## In2CO (P3m1), N substituting for O, 1 in 9
r2SCAN results
substitutional energy: 2.8 eV

## rhombohedral Ge7Si (#146), As substitutional on Si (AsSi), 1 in 4
LDA results
electronic DOS in a window of about ±0.4 eV centered on the Fermi energy: 0.235 states/eV per atom

## MgCd2Zn3O6, (10-10) film, about 10 Å thick ({11-20} on the underlying hexagonal axes), with Hg for the outermost Cd
LDA results
conduction band minimum below the vacuum level: 5.3 eV

## trigonal Al2AsSb (#156)
PET-OMat-S (machine-learned potential) results
B_0: 57 GPa

## hexagonal tantalum nitride(10-10) (#194), 7.5 Å film
vdW-DF-C09 results
remark: doubtful: it includes the strain energy of another functional's geometry
E_surf: 2.9 J m-2

## beta-lead(II) fluoride, Na substitutional on Pb (NaPb), 1 in 8
LDA results
remark: doubtful: it includes the strain energy of another functional's geometry
substitutional energy: 0.8 eV

## trigonal Zn4SSeTe2 (#156), Cd substitutional on Zn (CdZn) (next to 1 S and 3 Te), 1 in 16
GLLB-SC results
computed largest spacing between adjacent energy levels near the Fermi level: 0.783 eV
computed HOMO-LUMO energy gap ΔE_HL: 0.783 eV

## rhombohedral InAlSe3(11-20) (#161), 13.3 Å film
PBE results
VBM depth below vacuum: 5.9 eV

## orthorhombic TiNbSi4 (#22), Zn substitutional on Si (ZnSi) (14-fold site), 25% Zn
PBEsol results
lattice parameter a: 4.856 angstrom
lattice constant b: 8.241 angstrom
cell parameter along the c axis: 8.709 angstrom
mean distance between the dopant and its 14 nearest neighbours: 2.853 angstrom
relative change in volume per atom: 3.005 %

## orthorhombic HZO (#65)
MACE-MPA-0+D3(BJ) (machine-learned potential) results
formation energy from the elements: -3.6 eV/atom

## trigonal Li2BaMgAsPO8 (#143)
MACE-MPA-0 (machine-learned potential) results
formation energy from the elements: -2.5 eV/atom

## Ge2BiSb3Te8 (Pm)
HSE06@PBE results
remark: doubtful: the step to a band edge, which was taken from another method's bands, may not hold here
computed band-gap energy: 0.4 eV